Computed values

According to PBEsol, LaCuOTe [P4/nmm, #129] has a m_e* of 0.44 mₑ.
At the r2SCAN level, Pb3Ge5Se2Te6 [Cm, #8] shows a m_e* of 0.41 mₑ.